[DFT-LDA] RbF [Fm-3m], +1% uniaxial strain along [110]: energy difference ΔE with respect to the unstrained lattice = 0.122 meV atom⁻¹, σ (uniaxial, tension positive) = 0.330 GPa